Simulation summary

| Crystal | Case | Theory | Remark | Result |
|---|---|---|---|---|
| the reaction Al(CH3CH(CH2)CH3)3Cl* → Al(CH3CH(CH2)CH3)2Cl* + CH3CH(CH2)CH3* on Al/Ir-terminated IrAl(110) | - | harmonic transition-state theory on RPBE//rev-vdW-DF2 | a bond is so stretched that an adsorbate may be little more than its pieces; the path may not begin at the reactant's pose; DFT didn't follow the whole path | lg(k_fwd/s⁻¹) at 200 °C 10.3; lg(k_fwd/s⁻¹) at 300 °C 10.8; lg(k_fwd/s⁻¹) at 400 °C 11.1 |
| reaction Ti(CH3CH(CH3)O)(NH)* → Ti(CH3CH(CH3)O)N* + H* on N/Ti-terminated TiN(100) | - | harmonic transition-state theory on rev-vdW-DF2 | this method missed its lab check on barriers; the barrier may be too low, as DFT didn't follow the whole path | lg(k_fwd/s⁻¹) at 200 °C 2.7; lg(k_fwd/s⁻¹) at 300 °C 4.5; lg(k_fwd/s⁻¹) at 400 °C 5.8; log₁₀(k_−1/s⁻¹), reverse step, per site with θ = 1 for each reacting adsorbate, T = 300 °C 13.1 |
| the reaction MoO(OH)I2* → MoOI2* + OH* on Mo(110) | - | harmonic transition-state theory on optB88-vdW//rev-vdW-DF2 | the same calculation in rev-vdW-DF2 missed its lab check on barriers; further bonds break past the saddle | lg(k_fwd/s⁻¹) at 200 °C 7.8; lg(k_fwd/s⁻¹) at 300 °C 8.7; lg(k_fwd/s⁻¹) at 400 °C 9.3; log₁₀(k_−1/s⁻¹), reverse step, per site with θ = 1 for each reacting adsorbate, T = 300 °C 6.6 |
| CH3C* → CH3* + C* on Si-terminated PtSi(011) (b < a < c setting) | - | harmonic transition-state theory on r2SCAN+rVV10//rev-vdW-DF2 | the same calculation in rev-vdW-DF2 missed its lab check on barriers; the surface itself rearranges | lg(k_fwd/s⁻¹) at 200 °C -15.5; lg(k_fwd/s⁻¹) at 300 °C -10.4; lg(k_fwd/s⁻¹) at 400 °C -6.8 |
| the reaction SiH2N(C(CH3)(NCH3))(CH3)* → SiHN(C(CH3)(NCH3))(CH3)* + H* on Ru/Si-terminated CsCl-type RuSi(110) | - | harmonic transition-state theory on RPBE//rev-vdW-DF2 | - | lg(k_fwd/s⁻¹) at 200 °C 8.8; lg(k_fwd/s⁻¹) at 300 °C 9.6; lg(k_fwd/s⁻¹) at 400 °C 10.2; log₁₀(k_−1/s⁻¹), reverse step, per site with θ = 1 for each reacting adsorbate, T = 300 °C 10.7 |
| the reaction Ru(CH3C(CH)CHC(CH2)CH3)* → Ru* + CH3C(CH)CHC(CH2)CH3* on Ru(10-15) | - | harmonic transition-state theory on r2SCAN+rVV10//rev-vdW-DF2 | the same calculation in rev-vdW-DF2 missed its lab check on barriers; the barrier may be far too high, as the path may not begin at the reactant's lowest pose | lg(k_fwd/s⁻¹) at 200 °C -2.6; lg(k_fwd/s⁻¹) at 300 °C 0.2; lg(k_fwd/s⁻¹) at 400 °C 2.2; log₁₀(k_−1/s⁻¹), reverse step, per site with θ = 1 for each reacting adsorbate, T = 300 °C 4.4 |
| the reaction CH2CHCHCH* + O* → CH2CHCHC* + OH* on Rh(111) | - | harmonic transition-state theory on RPBE//rev-vdW-DF2 | - | lg(k_f/s⁻¹) at 200 °C, site-normalised, unit coverages 0.5; lg(k_f/s⁻¹) at 300 °C, site-normalised, unit coverages 2.8; lg(k_f/s⁻¹) at 400 °C, site-normalised, unit coverages 4.4; log₁₀(k_−1/s⁻¹), reverse step, per site with θ = 1 for each reacting adsorbate, T = 300 °C 3.8 |
| reaction Co(EtCp)* + H* → Co* + EtCpH* on Si-terminated CoSi2(111) | EtCpH: 1-ethylcyclopentadiene | harmonic transition-state theory on rev-vdW-DF2 | this method missed its lab check on barriers; the saddle is only one stage's, and another may be higher; DFT didn't follow the whole path; the saddle is mainly another motion than the bond's breaking | lg(k_f/s⁻¹) at 200 °C, site-normalised, unit coverages -7.7; lg(k_f/s⁻¹) at 300 °C, site-normalised, unit coverages -4.1; lg(k_f/s⁻¹) at 400 °C, site-normalised, unit coverages -1.5; log₁₀(k_−1/s⁻¹), reverse step, per site with θ = 1 for each reacting adsorbate, T = 300 °C 6.9 |
| dissociation of adsorbed TaBr5 into TaBr4* and Br* on Al-terminated Al3Ta(110) | - | harmonic transition-state theory on rev-vdW-DF2 | this method missed its lab check on barriers; the program warned about an electronic state | lg(k_fwd/s⁻¹) at 200 °C 11.0; lg(k_fwd/s⁻¹) at 300 °C 11.2; lg(k_fwd/s⁻¹) at 400 °C 11.4; log₁₀(k_−1/s⁻¹), reverse step, per site with θ = 1 for each reacting adsorbate, T = 300 °C 0.4; log10 of the reactive sticking probability at 300 °C 0.0 |
| the reaction TaF5* → TaF4* + F* on Si-terminated TaSi2(10-12) | - | harmonic transition-state theory on RPBE//rev-vdW-DF2 | the barrier may be too low, as DFT didn't follow the whole path | lg(k_fwd/s⁻¹) at 200 °C 5.0; lg(k_fwd/s⁻¹) at 300 °C 6.2; lg(k_fwd/s⁻¹) at 400 °C 7.1; log₁₀(k_−1/s⁻¹), reverse step, per site with θ = 1 for each reacting adsorbate, T = 300 °C 3.8; log10 of the reactive sticking probability at 300 °C -10.9 |
| the reaction SiHCH3* → CH3* + SiH* on Si-terminated ZrSi2(021) (axes c < a < b) | - | harmonic transition-state theory on r2SCAN+rVV10//rev-vdW-DF2 | the same calculation in rev-vdW-DF2 missed its lab check on barriers | lg(k_fwd/s⁻¹) at 200 °C -3.8; lg(k_fwd/s⁻¹) at 300 °C -0.9; lg(k_fwd/s⁻¹) at 400 °C 1.1; log₁₀(k_−1/s⁻¹), reverse step, per site with θ = 1 for each reacting adsorbate, T = 300 °C -5.4 |
| the reaction SiHF* → SiH* + F* on Si-terminated MnP-type RhSi(011) (axes b < a < c) | - | harmonic transition-state theory on optB88-vdW//rev-vdW-DF2 | the same calculation in rev-vdW-DF2 missed its lab check on barriers | lg(k_fwd/s⁻¹) at 200 °C 7.7; lg(k_fwd/s⁻¹) at 300 °C 8.5; lg(k_fwd/s⁻¹) at 400 °C 9.1; log₁₀(k_−1/s⁻¹), reverse step, per site with θ = 1 for each reacting adsorbate, T = 300 °C 8.4 |
| the reaction CHCHCHCHCHCHCHCH* + O* → CHCHCHCHCHCHCCH* + OH* on Cu(111) | - | harmonic transition-state theory on optB88-vdW//rev-vdW-DF2 | the same calculation in rev-vdW-DF2 missed its lab check on barriers | lg(k_f/s⁻¹) at 200 °C, site-normalised, unit coverages 1.9; lg(k_f/s⁻¹) at 300 °C, site-normalised, unit coverages 3.9; lg(k_f/s⁻¹) at 400 °C, site-normalised, unit coverages 5.3; log₁₀(k_−1/s⁻¹), reverse step, per site with θ = 1 for each reacting adsorbate, T = 300 °C 2.9 |
| the reaction Ta(NH3)Cl3* → Ta(NH3)Cl2* + Cl* on N-terminated ε-TaN(10-11) | - | harmonic transition-state theory on r2SCAN+rVV10//rev-vdW-DF2 | the same calculation in rev-vdW-DF2 missed its lab check on barriers | lg(k_fwd/s⁻¹) at 200 °C 9.7; lg(k_fwd/s⁻¹) at 300 °C 10.2; lg(k_fwd/s⁻¹) at 400 °C 10.5; log₁₀(k_−1/s⁻¹), reverse step, per site with θ = 1 for each reacting adsorbate, T = 300 °C 5.4 |
| CHNH* dissociation to HCN* + H* on the NiSi(111) surface exposing both Ni and Si | - | harmonic transition-state theory on r2SCAN+rVV10//rev-vdW-DF2 | the same calculation in rev-vdW-DF2 missed its lab check on barriers | lg(k_fwd/s⁻¹) at 200 °C -1.1; lg(k_fwd/s⁻¹) at 300 °C 1.5; lg(k_fwd/s⁻¹) at 400 °C 3.4; log₁₀(k_−1/s⁻¹), reverse step, per site with θ = 1 for each reacting adsorbate, T = 300 °C -2.2 |
| the reaction CCHCHCHC* → CHCHCHC* + C* on Al-terminated θ-CuAl2(001) | - | harmonic transition-state theory on RPBE//rev-vdW-DF2 | - | lg(k_fwd/s⁻¹) at 200 °C -1.6; lg(k_fwd/s⁻¹) at 300 °C 0.9; lg(k_fwd/s⁻¹) at 400 °C 2.7; log₁₀(k_−1/s⁻¹), reverse step, per site with θ = 1 for each reacting adsorbate, T = 300 °C 7.8 |